Within r²SCAN, Reuss's bound at 300 K, Pd₃Cu₁₃ intermetallic in P4/mmm is found to have a r2SCAN Reuss-averaged bulk modulus at 300 K of 156.6 GPa.
pyrochlore Tm₂Mn₂O₇ was studied in r²SCAN, Reuss's bound at 300 K, where its r2SCAN Reuss-averaged bulk modulus at 300 K equals 213.3 GPa.
ScNi3Si2 in C2/m was studied in r²SCAN, Reuss's bound at 300 K, where its r2SCAN Reuss-averaged bulk modulus at 300 K equals 160.5 GPa.
SrV₄O₁₀ (strontium vanadium oxide) in P1̄ was studied in r²SCAN, Reuss's bound at 300 K, where its r2SCAN Reuss-averaged bulk modulus at 300 K equals 88.4 GPa.
Within r²SCAN, Reuss's bound at 300 K, Ti₄InC₂ (titanium indium carbide) in Cmcm is found to have a r2SCAN Reuss-averaged bulk modulus at 300 K of 156.6 GPa.
Within r²SCAN+rVV10, Reuss's bound at 300 K, Cs₂NaVO₄ (cesium sodium vanadium oxide) in P2₁/m is found to have a r2SCAN Reuss-averaged bulk modulus at 300 K of 35.6 GPa.
Within r²SCAN, Reuss's bound at 300 K, HfGeO4 in I41/a is found to have a r2SCAN Reuss-averaged bulk modulus at 300 K of 227.4 GPa. Measurements on it find a bulk modulus of 242 GPa.